{"formula": "Ba₂₈In₁₁", "sg": "Imm2", "xc": "r2SCAN", "total magnetic moment per atom [μB per atom]": 0.03}
{"formula": "K₂AuPuO₆", "sg": "I4/mmm", "xc": "r²SCAN+U", "total magnetic moment per atom [μB per atom]": 0.00}
{"formula": "Ca₅Zn₂N", "sg": "Pnma", "xc": "r2SCAN", "total magnetic moment per atom [μB per atom]": 0.00}
{"formula": "CaLaCrSnO6", "sg": "Pc", "xc": "r²SCAN+U", "total magnetic moment per atom [μB per atom]": 0.30}